compound	system	functional	remark	result
reaction Zr(MeCp)* + H* → Zr* + MeCpH* on Si-terminated ZrSi2(021) (axes c < a < b)	MeCpH: 1-methylcyclopentadiene	r²SCAN+rVV10//rev-vdW-DF2	this method puts whole depositions too far uphill	surface reaction energy ΔE, each adsorbate in its own cell 2.02 eV
dissociation of adsorbed HCOOH into adsorbed HCOO and H on CH$_{2}$CHCH$_{2}$-precovered Mo(321) (2.7 CH$_{2}$CHCH$_{2}$ per nm²)	1.11 nm² cell	rev-vdW-DF2	not checked against measurements	surface reaction energy ΔE, each adsorbate in its own cell -1.31 eV
amorphous WO3	reaction W-O + HBr → W-Br + H-O of one molecule with one W-O bond, at one 1.76 Å bond picked for a low product, with the attacked W bonded to 5 O, and the leaving O to 2 W at an angle of 126° to the bond	r²SCAN+rVV10	this method missed its lab check on reaction energies; a learned potential made the glass; its cells are open ones, with large voids; the search is unsure in glasses with a metal; the molecule splits at another bond first	reaction energy relative to the gas-phase molecule and the pristine glass (negative = exothermic) -1.29 eV
dissociation of adsorbed CH$_{3}$OH into adsorbed CH$_{3}$O and H on Rh(111) at an EtCp precoverage of 1.9 nm⁻²	1.57 nm² cell	optB88-vdW//rev-vdW-DF2	not checked against measurements	surface reaction energy ΔE, each adsorbate in its own cell 0.00 eV
regular-density glassy SiO$_{2}$ (structure created by bond switching)	reaction Si-O + H2 → Si-H + H-O of one molecule with one Si-O bond, at one 1.64 Å bond picked for a low transition state, with the attacked Si bonded to 4 O, and the leaving O to 2 Si at an angle of 129° to the bond	PBE0-D3(BJ) on r²SCAN+rVV10 geometries	the same calculation in r2SCAN+rVV10 missed its lab check on reaction energies; the glass is a bond-switching model	reaction energy relative to the gas-phase molecule and the pristine glass (negative = exothermic) 1.04 eV
phosphosilicate glass with one P to eight Si (modelled as Si32P4O74)	reaction Si-O + CH3OH → Si-OCH3 + H-O of one molecule with one Si-O bond, at one 1.61 Å bond picked as typical, with the attacked Si bonded to 4 O, and the leaving O to 2 Si at an angle of 132° to the bond	PBE0-D3(BJ) on r²SCAN+rVV10 geometries	the same calculation in r2SCAN+rVV10 missed its lab check on reaction energies; the glass is a bond-switching model	reaction energy relative to the gas-phase molecule and the pristine glass (negative = exothermic) 0.79 eV
surface step ZrBr_ads → Zr_ads + Br_ads on D0_23-ZrAl$_{3}$(110) (Al-terminated)	-	RPBE//rev-vdW-DF2	this method puts whole depositions too far uphill	surface reaction energy ΔE, each adsorbate in its own cell 0.80 eV
the reaction CH3N(CH3)CH2CH(O)N(CH3)CH3* → CH3N(CH3)CH2CHN(CH3)CH3* + O* on Co(0001)	-	RPBE//rev-vdW-DF2	not checked against measurements	surface reaction energy ΔE, each adsorbate in its own cell 0.08 eV
the reaction N2H4* → NH2NH* + H* on Ru(0001) precovered with 5.9 C2H5 per nm²	1.02 nm² cell	r²SCAN+rVV10//rev-vdW-DF2	not checked against measurements	surface reaction energy ΔE, each adsorbate in its own cell -0.93 eV
the reaction Si2H6* + Cl* → SiH3SiH2* + HCl* on Ni/Si-terminated NiSi(111) precovered with 6.9 Cl per nm²	1.16 nm² cell	optB88-vdW//rev-vdW-DF2	not checked against measurements; the layer rearranges into a higher form than its reference, and a lower one may exist	surface reaction energy ΔE, each adsorbate in its own cell 0.22 eV
the reaction SiH2I2* → SiH2I* + I* on Co/Si-terminated CoSi(100) precovered with 3.4 CO per nm²	1.17 nm² cell	r²SCAN+rVV10//rev-vdW-DF2	not checked against measurements; an adsorbed state may be short-lived; the slab's lower magnetic state isn't used	surface reaction energy ΔE, each adsorbate in its own cell -0.87 eV
the reaction Hf(CH3)(NH3)Cp2* → Hf(CH3)(NH2)Cp2* + H* on Hf/N-terminated HfN(100)	-	RPBE//rev-vdW-DF2	this method puts whole depositions too far uphill	surface reaction energy ΔE, each adsorbate in its own cell -1.37 eV
non-crystalline ZrO$_{2}$	reaction Zr-O + H2S → Zr-SH + H-O of one molecule with one Zr-O bond, at one 2.01 Å bond picked for a low transition state, with the attacked Zr bonded to 6 O, and the leaving O to 3 Zr at angles of 99° and 151° to the bond	r²SCAN+rVV10	this method missed its lab check on reaction energies; a learned potential made the glass; other bonds change too; the search is unsure in glasses with a metal; the attacked bond doesn't fully break	reaction energy relative to the gas-phase molecule and the pristine glass (negative = exothermic) 0.33 eV
unpassivated GaP(110) surface	etch step *PH2 + *PH → *P + PH3(g) (PH3 forming from PH2 and a neighbouring PH; once the site has reacted with 3 HF), 1.25 nm² cell	HSE06-D3(BJ)//r²SCAN+rVV10	not checked against measurements; other bonds change too; the initial surface may have a lower form	reaction energy (to the separated products, at the best site found) 1.57 eV
CH$_{3}$CHCH$_{2}$* → CH$_{2}$CHCH$_{2}$* + H* on the Al-terminated Ni$_{2}$Al$_{3}$(10-11) surface	-	RPBE//rev-vdW-DF2	not checked against measurements	surface reaction energy ΔE, each adsorbate in its own cell 0.04 eV
Si(110), with one H on each top Si atom	etch step (*Si)(*SiH)2Si• + HF(g) → (*Si)(*SiH)2SiF + H(g) (the dangling bond taking F from HF), 1.25 nm² cell	r²SCAN+rVV10	not checked against measurements	reaction energy from separated reactants to separated products 0.15 eV